DFT results

Q: What does DFT (PBE) give for PbNdZnTaO6 (space group F-43m, No. 216)?
A: The theoretical density is 8.779 g/cc, the average nearest-neighbor distance is 2.162 Å, the cell length a is 8.067 Å and the Pb-site bond length averaged over the 12 nearest neighbours is 2.852 Å.

Task: estimate the DFT (PBE) result for Hf4Co7Ge6 (space group Im-3m, No. 229) (under biaxial strain of +0.75% in the (110) plane).
Answer: theoretical density 10.66 g/cc, average nearest-neighbor distance 2.508 Å, shortest Ge–neighbor distance in the first coordination shell 2.415 Å and maximum first-shell Ge–neighbour separation r_max 2.514 Å